First-principles data

| compound | space group | case | method | remark | result |
|---|---|---|---|---|---|
| clean 2×1-reconstructed Si(001) surface | - | band of the scissor of SiH2 bonded to C and Si (one mode per cell) at the reacting site after the step SiH3CH3(g) → SiH2CH3* + H* (at the two atoms of one dimer (bare Si and bare Si)), lateral cell size 2.4 nm² | rev-vdW-DF2 | the product may have lower forms | harmonic vibrational wavenumber ν̃ 900 cm^-1 |
| amorphous SiO2 with a surface OH density of 4.1 nm⁻² | - | band of the antisymmetric Hf-Cl stretch of Cl bonded to Hf (mixed with the torsion of OH bonded to Si; one mode per cell) at the reacting site after the step O-H* + HfCl4 → O-HfCl3* + HCl, lateral cell size 1.5 nm² | DFT-PBEsol | such values missed their lab check in r2SCAN+rVV10; one small patch, and a learned potential made the glass; the product may have lower forms; less sure, as it couples to atoms that were held | harmonic vibrational wavenumber ν̃ 325 cm^-1 |
| 4H-SiC | P63mc | interstitial O next to interstitial O, 4H polytype, charge 0, Cs symmetry, local vibrational mode: the 4th highest of 4, mainly a stretch of Si-O, in a phonon gap | DFT-r2SCAN | its lab check passed, but had no case like this | ω_harm 693 cm^-1; vibrational frequency in the harmonic approximation with both oxygen atoms of the defect as oxygen-18 rather than oxygen-16 680 cm^-1 |
| β-Si3N4(0001) surface terminated with 6.0 NH2 and 6.0 NH per nm² | - | band of the antisymmetric C-H stretch of CH3 bonded to N (the 3rd highest in wavenumber of 3 such; 4 modes per cell) at the reacting site after the step N-H* + HfCp(NMe2)3 → N-Hf(C5H5)(NMe2)2* + HNMe2, lateral cell size 1.5 nm² | rev-vdW-DF2 | such values missed their lab check in r2SCAN+rVV10; the product may have lower forms | intensity-weighted harmonic frequency ΣI_iω_i/ΣI_i 2875 cm^-1 |